Within r²SCAN, LaZnAl [#129] is found to have a DOS near E_F (about ±0.4 eV) of 0.714 states/eV per atom. A neutral Si vacancy (site 3 of 11) in Ge4Si11C [Cm] (32-atom cell) was studied in GGA-PBEsol, where its DOS near E_F (about ±0.4 eV) equals 0.167 states/eV per atom. Within GGA-PBEsol, the (100) surface of NiBiO4 [I41md] (10.0 Å film) (remark: doubtful) is found to have a surface energy of 0.54 J m⁻². AlGa5N5P [#1] was studied in B1WC, where its calculated electronic band gap equals 2.41 eV. Within GGA-PBEsol, the cubic double perovskite Cs2KInCl6(110) surface (film thickness 7.7 Å) is found to have a conduction band minimum below the vacuum level of 2.94 eV. Within Stillinger-Weber (force field), the (100) surface of Cd6S5Te [C2] (12.6 Å film) is found to have a surface energy of 0.87 J m⁻². Ba incorporated on the Cs sublattice in ordered Cs0.5Rb1.5CuP [#6] (1-in-4 replacement) was studied in mBEEF (remark: doubtful: it includes the strain energy of another functional's geometry), where its energy of substitution equals 0.30 eV. Within r²SCAN, In4Al2P5As [Cm] is found to have a unit-cell edge length a of 17.87 Å, a b-axis length of 4.095 Å and a cell length c of 8.188 Å. The (100) surface of Co2ZrGe2 [I4/mmm] (5.7 Å film) was studied in HSE, where its E_vac − E_F equals 4.41 eV. Within DFT-LDA, the NbRuP(001) surface [#62] (film thickness 14.3 Å) is found to have an E_vac − E_F of 4.04 eV. the NaMg2AlS4(100) surface [#121] (film thickness 6.0 Å) was studied in BLYP, where its ionization potential (IP) equals 5.46 eV. the RuPdGa2(110) surface [#123] (film thickness 8.6 Å) was studied in mBEEF, where its calculated electronic band gap equals 0.00 eV. Within DFT-LDA, the SrMg2Rh(001) surface [#63] (film thickness 4.0 Å) (remark: doubtful: it includes the strain energy of another functional's geometry) is found to have a surface energy of 0.86 J m⁻². A slab model of the (010) surface of BaSr2FeO5 (thickness ≈ 12 Å, indices referred to the ordered cell) was studied in GGA-PBEsol, where its unit-cell edge length a equals 3.803 Å, its b-axis length equals 11.45 Å, its average nearest-neighbor distance ⟨d_NN⟩ equals 2.111 Å and its thickness between the outermost atoms equals 11.20 Å. Within HSE, the In2AlPAs2(10-10) surface [#164] (film thickness 10.0 Å) is found to have a calculated electronic band gap of 0.00 eV. Within HSE, Sn2Si4GeC [Pm] is found to have a DOS near E_F (about ±0.4 eV) of 0.057 states/eV per atom.